Calculated properties

| formula | space group | method | E_f [eV/atom] |
|---|---|---|---|
| Nb2AlN | R-3m | r²SCAN | -0.70 |